adsorbed CC(O)CHC(CF2)O → adsorbed CCCHC(CF2)O + adsorbed O on θ-CuAl2(101) with Al/Cu termination; harmonic transition-state theory on RPBE//rev-vdW-DF2; log10 of the rate constant of the forward reaction in s⁻¹ at 200 °C: 6.7; log10 of the rate constant of the forward reaction in s⁻¹ at 300 °C: 8.0; log10 of the rate constant of the forward reaction in s⁻¹ at 400 °C: 8.9; log₁₀(k_−1/s⁻¹), reverse step, per site with θ = 1 for each reacting adsorbate, T = 300 °C: -1.1
reaction Zr(CH3)2Cp2* + H* → Zr(CH3)Cp2* + CH4* on Si-terminated ZrSi2(021) (axes c < a < b); harmonic transition-state theory on r2SCAN+rVV10//rev-vdW-DF2 (remark: the same calculation in rev-vdW-DF2 missed its lab check on barriers); log10(kf/s⁻¹) at 200 °C, per site at unit coverages: -3.0; log10(kf/s⁻¹) at 300 °C, per site at unit coverages: -0.3; log10(kf/s⁻¹) at 400 °C, per site at unit coverages: 1.6; log₁₀(k_−1/s⁻¹), reverse step, per site with θ = 1 for each reacting adsorbate, T = 300 °C: -4.8
reaction SiH3N(CH3)2* → N(CH3)2* + SiH3* on Si-terminated CoSi2(111) precovered with 3.4 acac per nm², 1.49 nm² cell, acac: acetylacetonate; harmonic transition-state theory on RPBE//rev-vdW-DF2 (remark: the surface itself rearranges; the layer rearranges into a lower form than its reference; an adsorbed state may be short-lived; it may split as it lands; the layer has a lower arrangement that the search missed; counts from the reactant's rearranged layer; the top may be too high, as its layer is in a higher form than the reactant's; may be too fast, as any rise to the separated fragments isn't counted; the reactant is unbound in this method, so this means little); log10 of the rate constant of the forward reaction in s⁻¹ at 200 °C: -30.0; log10 of the rate constant of the forward reaction in s⁻¹ at 300 °C: -23.2; log10 of the rate constant of the forward reaction in s⁻¹ at 400 °C: -18.4
reaction HfNF* + H* → HfN* + HF* on Hf/N-terminated HfN(100); harmonic transition-state theory on optB88-vdW//rev-vdW-DF2 (remark: the same calculation in rev-vdW-DF2 missed its lab check on barriers; freeing the products takes more than this barrier; a lower minimum lies just before the saddle; only an estimate, as no saddle converged; a reactant or product has no intact minimum); log10(kf/s⁻¹) at 200 °C, per site at unit coverages: -16.8; log10(kf/s⁻¹) at 300 °C, per site at unit coverages: -11.5; log10(kf/s⁻¹) at 400 °C, per site at unit coverages: -7.8
surface reaction CHC(CF3)O(ads) + O(ads) → CC(CF3)O(ads) + OH(ads) on Ir(100); harmonic transition-state theory on r2SCAN+rVV10//rev-vdW-DF2 (remark: the same calculation in rev-vdW-DF2 missed its lab check on barriers); log10(kf/s⁻¹) at 200 °C, per site at unit coverages: 6.4; log10(kf/s⁻¹) at 300 °C, per site at unit coverages: 7.6; log10(kf/s⁻¹) at 400 °C, per site at unit coverages: 8.3; log₁₀(k_−1/s⁻¹), reverse step, per site with θ = 1 for each reacting adsorbate, T = 300 °C: 9.2
reaction Al(N(CH3)2)(acac)* → Al(acac)* + N(CH3)2* on Al/Cu-terminated η2-CuAl(001) (axes b < c < a), acac: acetylacetonate; harmonic transition-state theory on rev-vdW-DF2 (remark: this method missed its lab check on barriers; the saddle has no imaginary mode on a rigid slab); log10 of the rate constant of the forward reaction in s⁻¹ at 200 °C: 2.1; log10 of the rate constant of the forward reaction in s⁻¹ at 300 °C: 4.1; log10 of the rate constant of the forward reaction in s⁻¹ at 400 °C: 5.5; log₁₀(k_−1/s⁻¹), reverse step, per site with θ = 1 for each reacting adsorbate, T = 300 °C: 7.9
MoI4* → MoI3* + I* on tetragonal MoSi2(112), Si-terminated, 4.0 N(CH3)2 nm⁻² precoverage, periodic surface cell of 1.24 square nanometres; harmonic transition-state theory on optB88-vdW//rev-vdW-DF2 (remark: the same calculation in rev-vdW-DF2 missed its lab check on clean surfaces' barriers; it may split as it lands; the saddle has no imaginary mode on a rigid slab; the layer rearranges into a higher form than its reference, and a lower one may exist; may be too fast, as any rise to the separated fragments isn't counted); log10 of the rate constant of the forward reaction in s⁻¹ at 200 °C: 1.6; log10 of the rate constant of the forward reaction in s⁻¹ at 300 °C: 3.4; log10 of the rate constant of the forward reaction in s⁻¹ at 400 °C: 4.7
reaction AlH(EtCp)* → Al(EtCp)* + H* on Al-terminated Ni2Al3(10-11); harmonic transition-state theory on rev-vdW-DF2 (remark: this method missed its lab check on barriers); log10 of the rate constant of the forward reaction in s⁻¹ at 200 °C: 12.2; log10 of the rate constant of the forward reaction in s⁻¹ at 300 °C: 12.3; log10 of the rate constant of the forward reaction in s⁻¹ at 400 °C: 12.4; log₁₀(k_−1/s⁻¹), reverse step, per site with θ = 1 for each reacting adsorbate, T = 300 °C: 9.7